the conversion of adsorbed Ru(acac)3 into adsorbed Ru(CH3C(O)CHC(CH2)O)(acac)2 plus adsorbed H on Ru(10-15) covered beforehand with 10.6 B per nm² (1.69 nm² cell, acac: acetylacetonate) was studied in RPBE//rev-vdW-DF2 (remark: the surface itself rearranges; the search may have missed a lower arrangement of the layer; it binds differently on the clean surface), where its ΔE_TS relative to the clean surface (gas-phase reference for both) equals 0.99 eV.